1. zinc-blende gallium phosphide (F$\bar{4}$3m, cubic), arsenic at the gallium position (AsGa), charge -1, spin 1/2, about C3v symmetry, nucleus: P with 3 Ga at 2.32 Å, 3.17 Å from the atom with the most spin: DD-PBE0 on HSE06 geometries (remark: a mean over unlike nuclei or directions; the isotropic part lacks core polarization) ³¹P Fermi contact hyperfine constant 109 MHz, axial hyperfine parameter b of phosphorus-31 (with A∥ = a + 2b) 6.38 MHz